Simulation summary

- AlB5As6 (Pm): GFN1-xTB (tight binding) V/N 14.4 Å³ per atom
- Zn6Bi3BrCl2 (P31m, #157): HSE03 calculated band-gap energy 0.00 eV